Computed values

(10-10) trigonal Ba2PdSn6 surface (P-3m1), thickness t = 11.9 Å by DFT-PBEsol → E_vac − EF 3.0 eV
(0 0 1) triclinic AgBaF5 surface (P-1), thickness t = 7.6 Å by DFT (r2SCAN) → mean nearest-neighbour distance 2.107 Å, separation of the film's two opposite outermost atomic planes 6.972 Å, minimum interatomic distance 1.888 Å
AgCdGaTe3 (Cm) by hybrid DFT (HSE06) → cell parameter a 14.93 Å, cell parameter along the b axis 4.470 Å, unit-cell edge length c 6.471 Å, density ρ 5.739 g/cm³, mean nearest-neighbour distance 2.683 Å, angle β between the conventional lattice vectors a and c 115.7 degrees
orthorhombic As4GaIn3 (Amm2), cadmium replacing indium (site 2 of 4), 1 out of 12 by DFT-PBEsol → theoretical highest occupied to lowest unoccupied eigenvalue gap 0.000 eV